Calculated properties

1. hexagonal GaVCu₂O₄ in P6̄m2, hexagonal: PBEsol volume 10.8 Å3/atom
2. chalcopyrite magnesium silicon phosphide: LDA+SOC calculated direct band gap 1.208 eV [observed: band gap 2.03 eV (chalcopyrite)]